Simulation summary

silicon (Si), C–Sb defect pair (C_i–Sb_Si), charge -1, Cs symmetry, local vibrational mode: the 3rd highest of 3, mostly of atoms other than the defect's C
functional: DFT (r2SCAN)
share of the mode's kinetic energy (on a Si 1.79 Å from the defect's C, the higher in share of 2 such): 0.28
share of the mode's kinetic energy (on a Si 1.77 Å from the defect's C): 0.23
share of the mode's kinetic energy (on a Si 1.79 Å from the defect's C, the lower in share of 2 such): 0.17

bare (0001) face of ruthenium, reaction [C4H10O3P]H* + Hf(OtBu)4 → [C4H10O3P]Hf(OtBu)3* + tBuOH (Hf(OtBu)4 = tetrakis(tert-butoxo)hafnium) at a full inhibitor layer of butylphosphonic acid (bound by BuPO3H2 → PC4H10O3* + ½ H2; 5.7 per nm²), supercell area 1.57 nm², p_gas = 10 Pa
functional: transition-state theory on r2SCAN+rVV10
remark: not checked against measurements; from a constrained structure, not a true saddle; its electronic state is in doubt; the final products' energy is unknown; the reference layer relaxed to a lower form; with estimated vibrations
log10 of the net rate per site in s⁻¹, ignoring competing reactions (150 °C): -53.9
log10 of the net rate per site in s⁻¹, ignoring competing reactions (250 °C): -44.6
log10 of the net rate per site in s⁻¹, ignoring competing reactions (350 °C): -38.3

2H-tungsten disulfide, sulfur divacancy (VS–VS), 2H polytype, at the measured lattice, charge 0, atom: S with 3 W at 2.39 to 2.44 Å, 3.0 Å from the defect
functional: PBEsol ΔSCF on r2SCAN geometries
remark: such values missed their lab check, which had only other elements
core-level S 2p binding-energy shift (relative to the perfect crystal): 0.07 eV

gaseous SiH2(NsBu2), name: (di-sec-butylamido)dihydridosilicon
functional: ωB97M-V without VV10//ωB97X-D3(BJ)
remark: not checked against measurements
mean static electronic polarizability: 21.0 Å³

amorphous mixed oxide of indium, gallium and zinc in the atomic proportions 2:2:1, O atom (bonded to 3 In at 2.04 to 2.13 Å), sample 5, generated by quenching, no defect introduced
functional: DFT (r2SCAN)
remark: such values missed their lab check; a learned potential made the glass
quadrupole coupling C_Q of ¹⁷O: 4.89 MHz
field-gradient asymmetry η: 0.81

AlH adsorbed on Al-terminated γ-TiAl(110)
functional: rev-vdW-DF2
net Bader charge on the adsorbate: -0.21 e
work function change on adsorption (one adsorbate per 1.37 nm²): 0.11 eV
highest harmonic wavenumber of the adsorbate: 1844 cm-1

2H-phase MoSe2 (P63/mmc) with 4.17% Ta-for-Mo substitution (dopant concentration 6.7×10²⁰ cm⁻³), bulk layered compound, periodic impurities in the neutral charge state, lattice vectors from r2SCAN+rVV10 before doping, SOC off
functional: TASK on r2SCAN+rVV10 geometries
remark: not checked against measurements
energy of the conduction valley at 0.25 of the way from K to H relative to the band edge (undoped host): 0.032 eV
change on doping in the energy of the conduction valley at 0.25 of the way from K to H relative to the band edge: 0.018 eV
depth of the valence valley at K below the valence band edge (undoped host): 0.330 eV
change on doping in the depth of the valence valley at K below the valence band edge: -0.077 eV

amorphous mixed oxide of indium, gallium and zinc in the atomic proportions 1:2:1, Zn atom (bonded to 4 O; 3.94 Å from the defect) at an O vacancy holding two H (charge 0; as two H on metals; the missing O was bonded to 1 Ga and 3 Zn; nearest metals Zn at 1.7 Å, Zn at 1.9 Å, Zn at 1.9 Å, Ga at 2.4 Å and In at 3.5 Å)
functional: LAK on r2SCAN geometries
remark: such values missed their lab check; a learned potential made the glass; includes a lasting rearrangement of the glass
quadrupole coupling C_Q of ⁶⁷Zn: -21.3 MHz

gaseous InHI2
functional: PBE0-D3(BJ)
In-H distance (centre to ligand): 1.706 Å
In-I distance (centre to ligand): 2.649 Å
intrinsic atomic orbital charge on the central In: 0.55 e
Bader charge on the central In: 1.14 e

InGaZnO4 (amorphous), O atom (bonded to 1 In and 2 Ga; 3.49 Å from the defect) at interstitial H (charge -1; as a hydroxyl; nearest metals In at 2.6 Å, Zn at 2.6 Å, Ga at 2.7 Å, In at 2.7 Å and In at 2.7 Å)
functional: LAK on r2SCAN geometries
remark: such values missed their lab check; a learned potential made the glass; metals trap two of the electrons, and in HSE06 such forms are almost never as stable as charge +1
quadrupole coupling C_Q of ¹⁷O: -3.87 MHz

gaseous Ni(dmamp), name: (1-dimethylamino-2-methyl-2-propoxo)nickel
functional: ωB97M-V//ωB97X-D3(BJ)
change in the cation's energy on relaxing from the neutral's geometry: -0.24 eV

electron-attachment-induced cleavage of vapor-phase Si2H5 into neutral SiH3SiH and the atomic hydrogen anion
functional: r2SCAN-D4//ωB97X-D3(BJ)
remark: not checked against measurements
thermochemical threshold energy at 0 K: 2.60 eV

amorphous In-Ga-Zn oxide (In:Ga:Zn = 10:1:1), O atom (bonded to 4 In at 2.12 to 2.38 Å), defect-free, quenched sample 1
functional: LAK on r2SCAN geometries
remark: such values missed their lab check; a learned potential made the glass
quadrupole coupling C_Q of ¹⁷O: 3.22 MHz

hydroxyl-covered monoclinic HfO2(-111) with OH densities of 2.3 nm⁻² (terminal) and 2.3 nm⁻² (bridging), C atom (in C6H17HfN2; bonded to 3 H and C; one of 2 alike) of the adsorbed product of the step O-Hf(NEtMe)3* → O-HfH(NEtMe)2* + MeN=CHMe (earlier: Hf(NEtMe)4 binds at O-H and loses NEtMe as HNEtMe), areal coverage of 0.76 per square nanometer
functional: r2SCAN+rVV10
remark: the product may have lower forms
bond length C-H: 1.09 Å
bond length C-C: 1.52 Å
height above the adsorbate-free surface's top heavy atom: 3.2 Å

aqueous conversion of [YF4(H2O)3]⁻ (distorted capped trigonal prismatic, singlet) to [YF4(H2O)]⁻ (trigonal bipyramidal, singlet), equation balanced using liquid H2O
functional: PBE0-D3(BJ)/SMD//B3LYP-D4 with no outer waters
remark: not checked against measurements
standard Gibbs energy change at 25 °C: -16.4 kJ/mol

elementary step acac* + HCOOH* -> Hacac* + HCOO* on the Mo(111) surface, Hacac: acetylacetone (enol), acac: acetylacetonate
functional: r2SCAN+rVV10//rev-vdW-DF2
remark: not checked against measurements
reaction energy (each species adsorbed separately): -0.01 eV

TiN in Fm-3m, free-standing 1.8 nm thick (110) film, 12 atomic layers, 300 K, current along [1-10], by projection on atomic spheres
functional: DFT (r2SCAN)
remark: magnetic here, unlike the bulk, perhaps spuriously; functionals differ widely on its moments
share of the ballistic conductance (layer 1 from the top, Ti/N): 12.2 %
share of the ballistic conductance (layer 2 from the top, Ti/N): 6.9 %
share of the ballistic conductance (layer 3 from the top, Ti/N): 6.3 %
share of the ballistic conductance (layer 4 from the top, Ti/N): 8.4 %
share of the ballistic conductance (layer 5 from the top, Ti/N): 8.4 %
share of the ballistic conductance (layer 6 from the top, Ti/N): 7.9 %

a free-standing (001) film of 3 cation layers cut from polar orthorhombic (Pca21) ZrO2, polar axis c, 1×2 cell, with 1 × (O²⁻ added on the positive face and O²⁻ taken off on the negative face) per 53 Å² cell
functional: PBEsol on r2SCAN+rVV10 geometries
remark: not checked against measurements; it may have no barrier to the lower form; rough, as the bare film leaves this phase; only metastable
energy change from the bare film (per pair of charges put on the faces, negative if favorable): 2.642 eV

amorphous mixed oxide of indium, gallium and zinc in the atomic proportions 4:2:3, O atom (neighbours Zn at 1.92 Å (which has 3 O), Ga at 2.10 Å (5 O), In at 2.10 Å (5 O), In at 2.58 Å (6 O); 3.3 Å from the defect) at an O vacancy (charge 0; the missing O was bonded to 1 In, 1 Ga and 1 Zn; nearest metals Ga at 1.5 Å, In at 1.7 Å, Zn at 2.3 Å, In at 3.2 Å and Zn at 3.4 Å)
functional: DFT (r2SCAN)
remark: such values missed their lab check; a learned potential made the glass
quadrupole coupling C_Q of ¹⁷O: 1.69 MHz
field-gradient asymmetry η: 0.38

quartz (silica) in No. 154, O–H defect pair (O_i–H_i), net charge +1 e
functional: DFT (r2SCAN)
remark: such values missed their lab check
initial-state O 1s binding-energy shift from the perfect crystal (one atom 3.0 Å from the defect's centre, the lower in value of 2 sorts there): 0.63 eV
initial-state O 1s binding-energy shift from the perfect crystal (one atom 3.0 Å from the defect's centre, the higher in value of 2 sorts there): 0.93 eV
initial-state O 1s binding-energy shift from the perfect crystal (one atom 3.1 Å from the defect's centre, the lower in value of 2 sorts there): 0.62 eV
initial-state O 1s binding-energy shift from the perfect crystal (one atom 3.1 Å from the defect's centre, the higher in value of 2 sorts there): 1.25 eV
initial-state O 1s binding-energy shift from the perfect crystal (one atom 4.0 Å from the defect's centre): 1.29 eV

gaseous CuMe2, name: dimethylcopper
functional: binary-encounter-Bethe (BEB) theory on Hartree-Fock orbitals with an ωB97M-V threshold
remark: not checked against measurements; its ionization threshold is unsure; Hartree-Fock's electronic state may differ from DFT's
peak total electron-impact ionization cross section: 9.29 Å²
electron energy at the peak of the ionization cross section: 76 eV

β-Ga2O3 in C2/m, Er on Ga's site, octahedral Ga site, neutral, 1e20 defects/cm³, 300 K, relaxation-time approximation
functional: PBEsol (partly with r2SCAN force constants) + T-matrix and Boltzmann transport
remark: the same calculation in r2SCAN missed its lab check
phonon frequency (below which 50% of the heat is carried): 2.1 THz
phonon mean free path (below which 50% of the heat is carried): 41 nm

amorphous-phase HfOF2, ligand transfer F* + Hhfac → hfac* + HF, which hands hfac to a top Hf atom (originally bonded to 6 F), cell area 1.39 nm²
functional: r2SCAN+rVV10
remark: one site of one small amorphous model
Bader charge of the reacting F atom at the transition state: -0.76 e
Bader charge of the reacting H atom at the transition state: 0.70 e

cubic tungsten (W) in No. 229, slip by 1/2[1-11] on the (110) plane, 2% biaxial compressive strain in the plane
functional: DFT (r2SCAN)
remark: not checked against measurements
unstable stacking fault energy (relaxed only along the normal): 1880 mJ/m²
fraction of the slip at the energy's maximum (relaxed only along the normal): 0.5
greatest restoring stress (relaxed only along the normal): 22.43 GPa